Simulation summary

Task: estimate the DFT-PBEsol result for a neutral Cs interstitial in CsAg2I3 (Cmcm) (24-atom cell, from the pure elements).
Answer: ΔEf -0.07 eV

Q: What does revPBE give for a neutral arsenic vacancy defect (Vac(As)) (site 2 of 5) in Ga₃Al₃As₅Sb (P1) (24-atom cell, chemical potentials of the pure elements) (remark: doubtful: it includes the strain energy of another functional's geometry)?
A: The ΔEf is 3.14 eV.

Task: estimate the PET-MAD-S 1.6 (machine-learned potential) result for a neutral antimony vacancy defect (Vac(Sb)) in ordered Al₂P₀.₅Sb₀.₅Bi (P3m1) (32-atom cell, chemical potentials of the pure elements).
Answer: ΔEf 3.40 eV

Task: estimate the DFT-PBE result for a neutral oxygen vacancy defect (Vac(O)) (next to 4 Y) in pyrochlore Y₂Ru₂O₇ (44-atom cell, chemical potentials of the pure elements) (remark: doubtful: it includes the strain energy of another functional's geometry).
Answer: ΔEf 5.52 eV